{"formula": "W15RhC16", "sg": "Fmm2", "xc": "r2SCAN", "net spin moment [μB per atom]": 0.00}
{"formula": "cubic Li₂AuSb(111) surface", "sg": "F4̄3m", "xc": "r2SCAN+rVV10", "surface formation energy [J m⁻²]": 0.61}
{"formula": "CaZrP2", "sg": "R-3m", "xc": "r2SCAN", "net spin moment [μB per atom]": 0.00}
{"formula": "Al2MoO6", "sg": "P42/mnm", "xc": "PBE0", "heat of formation [eV/atom]": -2.53}